First-principles data

Task: estimate the r²SCAN result for a Ru dopant on an In site in ordered In<sub>0.25</sub>Al<sub>0.75</sub>As in P-43m (an ordered alloy).
Answer: net atomic charge of Ru from Bader analysis, defect charge state +1 0.17 e, net atomic charge of Ru from Bader analysis, defect charge state 0 0.16 e, net atomic charge of Ru from Bader analysis, defect charge state -1 0.13 e and net atomic charge of Ru from Bader analysis, defect charge state -2 0.06 e